{"formula": "cubic Ba1 Mg2 Tl1", "sg": "Fm-3m, No. 225", "xc": "PBEsol", "remark": "without LO-TO splitting", "top zone-centre optical mode [1/cm]": 187}